Calculated properties

monoclinic HfO2 (P2_1/c, #14), pair made of an oxygen vacancy and lanthanum replacing hafnium, charge +2, spin 1/2, on the O site with 3 Hf at a mean 2.08 Å, about C1 symmetry, nucleus: Hf with 7 O at 2.03 to 2.59 Å, 2.59 Å from the atom with the most spin; DD-PBE0 on HSE06 geometries (remark: the isotropic part lacks core polarization); isotropic hyperfine coupling constant of ¹⁷⁷Hf -4.17 MHz; b(¹⁷⁷Hf) in A∥ = a + 2b 0.18 MHz